| crystal | symmetry | case | functional | remark | γ_surf [J m⁻²] |
|---|---|---|---|---|---|
| MgZr2N3 (1 0 2) surface | Pnma, orthorhombic | - | r2SCAN | - | 1.53 |
| inverse Heusler Fe2CoSi (1 1 0) surface | - | - | r2SCAN | - | 2.31 |
| orthorhombic CaVO3 (0 2 1) surface | - | - | r²SCAN+U+rVV10 | - | 1.33 |
| CsNaCdS2 (0 0 1) surface | I-4m2, tetragonal | - | r2SCAN | may be polar | 0.84 |
| CsCl-type MgRh (1 1 0) surface | Pm-3m, cubic | - | r2SCAN | - | 1.71 |
| SrCu9Sn4 (0 0 1) surface | I4/mcm, tetragonal | - | r2SCAN | - | 0.86 |
| Hf5CuPb3 (11-20) surface | P63/mcm, hexagonal | - | r2SCAN | - | 1.42 |
| LaScPt2Ge2 (01-12) surface | P-3m1, trigonal | - | r2SCAN | - | 1.29 |
| AuSi | Cmcm | (110) surface | r2SCAN | - | 0.65 |
| Sr2La2MgTi3O12 (1 1 1) surface | P1, triclinic | - | r2SCAN | - | 1.33 |
| Mn3Ru13 | Amm2 | (011) surface | r2SCAN | - | 2.67 |
| ReCd7In16Ge8As32 (2 1 1) surface | I-42m, tetragonal | - | r²SCAN+rVV10 | - | 0.79 |
| Ta2Te (0 0 1) surface | P4/nmm, tetragonal | - | r²SCAN+D4 | - | 0.20 |
| YPdIn (10-11) surface | P-62m, hexagonal | - | r2SCAN | - | 1.26 |
| KPtSb2 (1 5 0) surface | Cmcm, orthorhombic | - | r²SCAN+rVV10 | - | 0.58 |
| CoIn3Al8Sb12 | P1 | (112) surface | r²SCAN+rVV10 | - | 0.81 |
| divanadium carbide (01-12) surface | P-3m1, trigonal | - | PBEsol | - | 2.99 |
| LaPO (0 2 1) surface | Cmcm, orthorhombic | - | r2SCAN | - | 0.51 |
| TbHf2Co9 (02-21) surface | R-3m, rhombohedral | - | r2SCAN | - | 2.20 |
| Th4Ru7Sb6 (1 0 0) surface | Im-3m, cubic | - | r2SCAN | - | 1.48 |
| B20 cobalt monogermanide (1 1 0) surface | P213, cubic | - | r2SCAN | - | 1.19 |
| Cu6TaO8 | I422 | (112) surface | r2SCAN | - | 0.50 |
| Rh2ZnB (0 1 0) surface | Cmcm, orthorhombic | - | r2SCAN | - | 1.73 |
| TiNbRu2 (1 1 1) surface | Fm-3m, cubic | - | r²SCAN+rVV10 | - | 2.85 |